First-principles data

r2SCAN run on AlTaO4 (space group #65) finished: ρ = 7.30 g/cm3, energy above the convex hull of competing phases = 57 meV atom⁻¹, E_coh = 6.95 eV per atom; vs measured: AlTaO4 (alumotantite, Pbcn): density = 7.47 g/cm³